Computed values

Calculations on the (0001) rhombohedral antimony surface in R-3m (18.4 Å thin film) with DFT-PBE (remark: doubtful: it includes the strain energy of another functional's geometry) yield a surface energy of 0.17 J/m2.

With rev-vdW-DF2, we obtain for an atomically thin sheet of brucite MgH2O2 (thickness of 2 layers) an ionization energy of 4.61 eV.

Calculations on the (0 0 1) tetragonal γ-lithium aluminum oxide surface (6.3 Å thin film) with HSE06@PBE yield a calculated band gap of 5.52 eV.

Calculations on Mo6CoNiB6 in C2/m with DFT-r2SCAN yield a calculated band gap of 0.00 eV.

With PET-MAD-S 1.6+D3(BJ) (machine-learned potential), we obtain for the (11-20) surface of wurtzite CdSe in P63mc (6.5 Å film) a surface energy of 0.47 J/m2.

With MACE-MPA-0 (machine-learned potential), we obtain for CoPdGeSi in P4mm a volume of 13.5 Å³/atom.

With DFT-r2SCAN, we obtain for the point defect Y(Zr) (site 2 of 2) in HfZr3O8 in Amm2 (1/6 substitution) a lattice constant a of 3.649 Å, a lattice constant b of 7.240 Å, a lattice constant c of 10.40 Å, a mean distance from the doped site to its 4 nearest neighbours of 2.292 Å and a change in volume per atom of 2.101 %.

With DFT-r2SCAN, we obtain for chalcopyrite BeGeAs2 an elastic constant C44 of 70.36 GPa, a Poisson's ratio (Hill average) of 0.202, a longitudinal speed of sound in a polycrystal of 5.666 km/s, a transverse speed of sound in a polycrystal of 3.464 km/s and an elastic Debye temperature of 420.7 K.